Compound	Symmetry	Functional	Result
Rh4Sc5Si10	P4/mbm, #127	PBEsol	resistivity temperature coefficient α at 300 K 0.36 % per K; specific electrical resistance at 77 K 16 μΩ cm; ρ_wire (8 nm, 300 K, best of three axes) 53 μΩ cm; current-weighted electron mean free path at 300 K 2.6 nm; τ_Drude (300 K) 5.8 fs; electronic thermal conductivity κe at 300 K estimated using the Wiedemann-Franz law 7.7 W/(m K)
PtSnSi	R-3m	PBEsol + spin-orbit coupling	resistivity temperature coefficient α at 300 K 0.35 % per K; specific electrical resistance at 77 K 3.9 μΩ cm; ρ_wire (8 nm, 300 K, best of three axes) 24 μΩ cm; current-weighted electron mean free path at 300 K 6.1 nm; τ_Drude (300 K) 6.2 fs; electronic thermal conductivity κe at 300 K estimated using the Wiedemann-Franz law 39 W/(m K)
Bi2CoHf6	P-62m, #189	r2SCAN	resistivity temperature coefficient α at 300 K 0.34 % per K; specific electrical resistance at 77 K 17 μΩ cm; ρ_wire (8 nm, 300 K, best of three axes) 41 μΩ cm; current-weighted electron mean free path at 300 K 2.8 nm; τ_Drude (300 K) 5.6 fs; electronic thermal conductivity κe at 300 K estimated using the Wiedemann-Franz law 9.1 W/(m K)
PdSrGeN	P4/nmm, #129	r2SCAN	resistivity temperature coefficient α at 300 K 0.38 % per K; specific electrical resistance at 77 K 4.5 μΩ cm; ρ_wire (8 nm, 300 K, best of three axes) 45 μΩ cm; current-weighted electron mean free path at 300 K 8.9 nm; τ_Drude (300 K) 12 fs; electronic thermal conductivity κe at 300 K estimated using the Wiedemann-Franz law 21 W/(m K)
YNi4P2	P42/mnm	r2SCAN	resistivity temperature coefficient α at 300 K 0.38 % per K; specific electrical resistance at 77 K 5.7 μΩ cm; ρ_wire (8 nm, 300 K, best of three axes) 50 μΩ cm; current-weighted electron mean free path at 300 K 3.7 nm; τ_Drude (300 K) 14 fs; electronic thermal conductivity κe at 300 K estimated using the Wiedemann-Franz law 15 W/(m K)
HfZr2C3	P-3m1	r2SCAN	resistivity temperature coefficient α at 300 K 0.51 % per K; specific electrical resistance at 77 K 0.93 μΩ cm; ρ_wire (8 nm, 300 K, best of three axes) 55 μΩ cm; current-weighted electron mean free path at 300 K 22 nm; τ_Drude (300 K) 27 fs; electronic thermal conductivity κe at 300 K estimated using the Wiedemann-Franz law 45 W/(m K)
Co2CaSi2	I4/mmm, #139	r2SCAN	resistivity temperature coefficient α at 300 K 0.41 % per K; specific electrical resistance at 77 K 1.1 μΩ cm; ρ_wire (8 nm, 300 K, best of three axes) 21 μΩ cm; current-weighted electron mean free path at 300 K 15 nm; τ_Drude (300 K) 25 fs; electronic thermal conductivity κe at 300 K estimated using the Wiedemann-Franz law 63 W/(m K)
LuAgSn	P-62m	PBEsol + spin-orbit coupling	resistivity temperature coefficient α at 300 K 0.35 % per K; specific electrical resistance at 77 K 7.6 μΩ cm; ρ_wire (8 nm, 300 K, best of three axes) 45 μΩ cm; current-weighted electron mean free path at 300 K 17 nm; τ_Drude (300 K) 33 fs; electronic thermal conductivity κe at 300 K estimated using the Wiedemann-Franz law 20 W/(m K)
Ir3Ge7-type Mo3Sb7	-	PBEsol + spin-orbit coupling	resistivity temperature coefficient α at 300 K 0.35 % per K; specific electrical resistance at 77 K 44 μΩ cm; ρ_wire (8 nm, 300 K, best of three axes) 280 μΩ cm; current-weighted electron mean free path at 300 K 1.2 nm; τ_Drude (300 K) 4.9 fs; electronic thermal conductivity κe at 300 K estimated using the Wiedemann-Franz law 2.9 W/(m K)
ZnCuRhBa	R3m, #160	r2SCAN	resistivity temperature coefficient α at 300 K 0.34 % per K; specific electrical resistance at 77 K 4.4 μΩ cm; ρ_wire (8 nm, 300 K, best of three axes) 27 μΩ cm; current-weighted electron mean free path at 300 K 7.4 nm; τ_Drude (300 K) 12 fs; electronic thermal conductivity κe at 300 K estimated using the Wiedemann-Franz law 35 W/(m K)
RhLaGe3	I4mm, #107	r2SCAN	resistivity temperature coefficient α at 300 K 0.36 % per K; specific electrical resistance at 77 K 4.2 μΩ cm; ρ_wire (8 nm, 300 K, best of three axes) 41 μΩ cm; current-weighted electron mean free path at 300 K 8.5 nm; τ_Drude (300 K) 12 fs; electronic thermal conductivity κe at 300 K estimated using the Wiedemann-Franz law 29 W/(m K)
Pd2MgCa2	Immm, #71	r2SCAN	resistivity temperature coefficient α at 300 K 0.36 % per K; specific electrical resistance at 77 K 1.3 μΩ cm; ρ_wire (8 nm, 300 K, best of three axes) 18 μΩ cm; current-weighted electron mean free path at 300 K 21 nm; τ_Drude (300 K) 26 fs; electronic thermal conductivity κe at 300 K estimated using the Wiedemann-Franz law 100 W/(m K)
W7Ti	P4/mmm, #123	r2SCAN	resistivity temperature coefficient α at 300 K 0.38 % per K; specific electrical resistance at 77 K 0.66 μΩ cm; ρ_wire (8 nm, 300 K, best of three axes) 20 μΩ cm; current-weighted electron mean free path at 300 K 24 nm; τ_Drude (300 K) 25 fs; electronic thermal conductivity κe at 300 K estimated using the Wiedemann-Franz law 140 W/(m K)
Hg3Zr	Pm-3m, #221	PBEsol + spin-orbit coupling	resistivity temperature coefficient α at 300 K 0.34 % per K; specific electrical resistance at 77 K 10 μΩ cm; ρ_wire (8 nm, 300 K, best of three axes) 62 μΩ cm; current-weighted electron mean free path at 300 K 3.3 nm; τ_Drude (300 K) 6.2 fs; electronic thermal conductivity κe at 300 K estimated using the Wiedemann-Franz law 16 W/(m K)
antiperovskite La3AlN	Pm-3m	r2SCAN	resistivity temperature coefficient α at 300 K 0.36 % per K; specific electrical resistance at 77 K 6.9 μΩ cm; ρ_wire (8 nm, 300 K, best of three axes) 57 μΩ cm; current-weighted electron mean free path at 300 K 6.0 nm; τ_Drude (300 K) 12 fs; electronic thermal conductivity κe at 300 K estimated using the Wiedemann-Franz law 19 W/(m K)
TiP-type HfP	P63/mmc, #194	PBEsol + spin-orbit coupling	resistivity temperature coefficient α at 300 K 0.38 % per K; specific electrical resistance at 77 K 4.1 μΩ cm; ρ_wire (8 nm, 300 K, best of three axes) 48 μΩ cm; current-weighted electron mean free path at 300 K 12 nm; τ_Drude (300 K) 21 fs; electronic thermal conductivity κe at 300 K estimated using the Wiedemann-Franz law 27 W/(m K)
PtLaGe	I41md, #109	r2SCAN	resistivity temperature coefficient α at 300 K 0.34 % per K; specific electrical resistance at 77 K 26 μΩ cm; ρ_wire (8 nm, 300 K, best of three axes) 130 μΩ cm; current-weighted electron mean free path at 300 K 2.2 nm; τ_Drude (300 K) 4.5 fs; electronic thermal conductivity κe at 300 K estimated using the Wiedemann-Franz law 6.1 W/(m K)
IrNdGe	Pnma, #62	r2SCAN	resistivity temperature coefficient α at 300 K 0.35 % per K; specific electrical resistance at 77 K 11 μΩ cm; ρ_wire (8 nm, 300 K, best of three axes) 56 μΩ cm; current-weighted electron mean free path at 300 K 3.3 nm; τ_Drude (300 K) 6.4 fs; electronic thermal conductivity κe at 300 K estimated using the Wiedemann-Franz law 13 W/(m K)
B2 IrSc	-	r2SCAN	resistivity temperature coefficient α at 300 K 0.37 % per K; specific electrical resistance at 77 K 0.50 μΩ cm; ρ_wire (8 nm, 300 K, best of three axes) 31 μΩ cm; current-weighted electron mean free path at 300 K 110 nm; τ_Drude (300 K) 120 fs; electronic thermal conductivity κe at 300 K estimated using the Wiedemann-Franz law 230 W/(m K)
AgPd2La2	P4/mbm, #127	r2SCAN	resistivity temperature coefficient α at 300 K 0.34 % per K; specific electrical resistance at 77 K 12 μΩ cm; ρ_wire (8 nm, 300 K, best of three axes) 54 μΩ cm; current-weighted electron mean free path at 300 K 4.0 nm; τ_Drude (300 K) 7.3 fs; electronic thermal conductivity κe at 300 K estimated using the Wiedemann-Franz law 13 W/(m K)
shandite-type Tl2Rh3S2	-	r2SCAN	resistivity temperature coefficient α at 300 K 0.35 % per K; specific electrical resistance at 77 K 17 μΩ cm; ρ_wire (8 nm, 300 K, best of three axes) 91 μΩ cm; current-weighted electron mean free path at 300 K 2.5 nm; τ_Drude (300 K) 6.1 fs; electronic thermal conductivity κe at 300 K estimated using the Wiedemann-Franz law 8.1 W/(m K)
TlPd5P	P4/mmm, #123	r2SCAN	resistivity temperature coefficient α at 300 K 0.36 % per K; specific electrical resistance at 77 K 2.5 μΩ cm; ρ_wire (8 nm, 300 K, best of three axes) 34 μΩ cm; current-weighted electron mean free path at 300 K 26 nm; τ_Drude (300 K) 33 fs; electronic thermal conductivity κe at 300 K estimated using the Wiedemann-Franz law 53 W/(m K)
Ir2NbAl	P4/mmm	PBEsol + spin-orbit coupling	resistivity temperature coefficient α at 300 K 0.36 % per K; specific electrical resistance at 77 K 1.7 μΩ cm; ρ_wire (8 nm, 300 K, best of three axes) 18 μΩ cm; current-weighted electron mean free path at 300 K 13 nm; τ_Drude (300 K) 12 fs; electronic thermal conductivity κe at 300 K estimated using the Wiedemann-Franz law 70 W/(m K)
C15 HfW2	Fd-3m	PBEsol + spin-orbit coupling	resistivity temperature coefficient α at 300 K 0.36 % per K; specific electrical resistance at 77 K 1.6 μΩ cm; ρ_wire (8 nm, 300 K, best of three axes) 29 μΩ cm; current-weighted electron mean free path at 300 K 15 nm; τ_Drude (300 K) 21 fs; electronic thermal conductivity κe at 300 K estimated using the Wiedemann-Franz law 69 W/(m K)
ZnPdY	P-62m, #189	r2SCAN	resistivity temperature coefficient α at 300 K 0.35 % per K; specific electrical resistance at 77 K 11 μΩ cm; ρ_wire (8 nm, 300 K, best of three axes) 43 μΩ cm; current-weighted electron mean free path at 300 K 3.2 nm; τ_Drude (300 K) 6.0 fs; electronic thermal conductivity κe at 300 K estimated using the Wiedemann-Franz law 13 W/(m K)
RhBe	Pm-3m	r2SCAN	resistivity temperature coefficient α at 300 K 0.40 % per K; specific electrical resistance at 77 K 0.72 μΩ cm; ρ_wire (8 nm, 300 K, best of three axes) 12 μΩ cm; current-weighted electron mean free path at 300 K 9.8 nm; τ_Drude (300 K) 10 fs; electronic thermal conductivity κe at 300 K estimated using the Wiedemann-Franz law 120 W/(m K)
ordered W0.75Mo0.25	Immm, #71	r2SCAN	resistivity temperature coefficient α at 300 K 0.37 % per K; specific electrical resistance at 77 K 0.67 μΩ cm; ρ_wire (8 nm, 300 K, best of three axes) 16 μΩ cm; current-weighted electron mean free path at 300 K 17 nm; τ_Drude (300 K) 16 fs; electronic thermal conductivity κe at 300 K estimated using the Wiedemann-Franz law 140 W/(m K)
Au5Ca	F-43m, #216	r2SCAN	resistivity temperature coefficient α at 300 K 0.34 % per K; specific electrical resistance at 77 K 7.5 μΩ cm; current-weighted electron mean free path at 300 K 6.9 nm; τ_Drude (300 K) 7.7 fs; electronic thermal conductivity κe at 300 K estimated using the Wiedemann-Franz law 24 W/(m K); Drude plasma energy 4.5 eV
Zn6Mg6La	Immm, #71	r2SCAN	resistivity temperature coefficient α at 300 K 0.36 % per K; specific electrical resistance at 77 K 2.1 μΩ cm; ρ_wire (8 nm, 300 K, best of three axes) 15 μΩ cm; current-weighted electron mean free path at 300 K 16 nm; τ_Drude (300 K) 17 fs; electronic thermal conductivity κe at 300 K estimated using the Wiedemann-Franz law 59 W/(m K)
CoSrSi	P4/nmm, #129	r2SCAN	resistivity temperature coefficient α at 300 K 0.38 % per K; specific electrical resistance at 77 K 2.4 μΩ cm; ρ_wire (8 nm, 300 K, best of three axes) 27 μΩ cm; current-weighted electron mean free path at 300 K 13 nm; τ_Drude (300 K) 26 fs; electronic thermal conductivity κe at 300 K estimated using the Wiedemann-Franz law 41 W/(m K)
AlV2C MAX phase	-	r2SCAN	resistivity temperature coefficient α at 300 K 0.46 % per K; specific electrical resistance at 77 K 1.1 μΩ cm; ρ_wire (8 nm, 300 K, best of three axes) 22 μΩ cm; current-weighted electron mean free path at 300 K 7.0 nm; τ_Drude (300 K) 16 fs; electronic thermal conductivity κe at 300 K estimated using the Wiedemann-Franz law 40 W/(m K)
CuYSi	P63/mmc, #194	r2SCAN	resistivity temperature coefficient α at 300 K 0.37 % per K; specific electrical resistance at 77 K 6.2 μΩ cm; ρ_wire (8 nm, 300 K, best of three axes) 67 μΩ cm; current-weighted electron mean free path at 300 K 8.5 nm; τ_Drude (300 K) 13 fs; electronic thermal conductivity κe at 300 K estimated using the Wiedemann-Franz law 16 W/(m K)